compound  symmetry  method  result
tetragonal AlLaMgZn2  #119  DFT-r2SCAN  NN Zn–Zn separation 2.48 angstrom; Mg–Zn nearest-neighbor distance 2.67 angstrom; Zn–Al nearest-neighbor distance 2.67 angstrom; La–Zn nearest-neighbor distance 3.33 angstrom
monoclinic La3Mg7Pt4  #12  DFT-r2SCAN  Mg–Pt nearest-neighbor distance 2.68 angstrom; La–Pt nearest-neighbor distance 3.05 angstrom
monoclinic EuGdLiS3  #12  DFT-r2SCAN  Li–S nearest-neighbor distance 2.47 angstrom; Gd–S nearest-neighbor distance 2.73 angstrom; Eu–S nearest-neighbor distance 2.95 angstrom
tetragonal CaSe4Sr3  #123  r2SCAN+rVV10  Ca–Se nearest-neighbor distance 3.00 angstrom; Sr–Se nearest-neighbor distance 3.04 angstrom
orthorhombic Al4CaPt  #63  DFT-r2SCAN  Pt–Al nearest-neighbor distance 2.44 angstrom; NN Al–Al separation 2.69 angstrom; Ca–Al nearest-neighbor distance 3.02 angstrom
SrMgSn2Cl8  P2/m  r2SCAN+rVV10  Mg–Cl nearest-neighbor distance 2.52 angstrom; Sn–Cl nearest-neighbor distance 2.82 angstrom; Sr–Cl nearest-neighbor distance 2.86 angstrom
monoclinic Br6InK2Pu  #14  r2SCAN+rVV10  Pu–Br nearest-neighbor distance 2.86 angstrom; In–Br nearest-neighbor distance 3.19 angstrom; K–Br nearest-neighbor distance 3.25 angstrom
tetragonal CdCe2Pd2  #127  DFT-r2SCAN  NN Pd–Pd separation 2.85 angstrom; Ce–Pd nearest-neighbor distance 2.92 angstrom; Pd–Cd nearest-neighbor distance 3.07 angstrom